Simulation summary

Calculations on one Ca atom on free-standing monolayer graphene with three missing atoms forming a trivacancy (as adsorbed, periodic sheet model with 69 atoms) with r²SCAN+rVV10 yield a φ on the metal-atom side of 3.27 eV.
With rev-vdW-DF2//r²SCAN+rVV10, we obtain for initially bare Al(100), after adsorbing 12.6 Cl per nm² (1.27 nm² cell) (remark: a rebuilt layer, which a real surface needn't reach; r2SCAN+rVV10 missed its lab check on level shifts) a surface work function of 5.73 eV and a shift in work function (ΔΦ) caused by the surface modification of 1.29 eV.
With rev-vdW-DF2, we obtain for N(CH3)2 adlayer on the Al-terminated θ-CuAl2(001) surface (supercell area of 1.46 nm²) a work function of the adsorbate-covered surface at 2.7 per nm² of 2.87 eV, a mean Bader partial charge summed over each adsorbate, at 2.7 adsorbates per square nanometer of -0.95 e, a work function of the adsorbate-covered surface at 3.4 per nm² of 2.87 eV, a mean Bader partial charge summed over each adsorbate, at 3.4 adsorbates per square nanometer of -0.92 e, a work function of the adsorbate-covered surface at 4.1 per nm² of 2.90 eV and a mean Bader partial charge summed over each adsorbate, at 4.1 adsorbates per square nanometer of -0.91 e.
Calculations on pseudomorphic Ru on bare TiN(111), ending in Ti (1 monolayer) with r²SCAN+rVV10 (remark: the slab's magnetism may be an artefact) yield a workfunction of 4.31 eV, a nearest-neighbor distance from the first layer to substrate Ti of 2.49 Å, a net Bader charge per atom of the first layer of -0.76 e, an abs(ms) per atom in the topmost layer, Hirshfeld partitioning of 0.00 Bohr magnetons and a d-band center of the top layer relative to the Fermi level of -0.96 eV.